DFT results

- Ba3Ge2B6O16 (P-1, no. 2): r2SCAN shifted to the HSE06 gap refractive index extrapolated to infinite wavelength 1.70, high-frequency dielectric constant 2.90, refractive index at a wavelength of 589 nm 1.72, zero-frequency electronic birefringence Δn(0) 0.024, optical birefringence at 589 nm 0.025, Abbe number V_d 71
- MgHgBr2 (R-3m): r2SCAN+rVV10 shifted to the HSE06 gap refractive index extrapolated to infinite wavelength 2.03, high-frequency dielectric constant 4.11, refractive index at a wavelength of 589 nm 2.18, zero-frequency electronic birefringence Δn(0) 0.180, optical birefringence at 589 nm 0.314, Abbe number V_d 7.0
- CsRu(PO4)2 (P-3, no. 147): r2SCAN shifted to the HSE06 gap refractive index extrapolated to infinite wavelength 2.05, high-frequency dielectric constant 4.20, refractive index at a wavelength of 589 nm 2.41, zero-frequency electronic birefringence Δn(0) 0.050, optical birefringence at 589 nm 0.289, photon energy at which the direct absorption coefficient reaches 1 μm⁻¹ 2.18 eV
- Mg2HfSnN4 (P2/m, no. 10): r2SCAN shifted to the HSE06 gap refractive index extrapolated to infinite wavelength 2.50, high-frequency dielectric constant 6.25, refractive index at a wavelength of 589 nm 2.62, zero-frequency electronic birefringence Δn(0) 0.161, optical birefringence at 589 nm 0.198, Abbe number V_d 15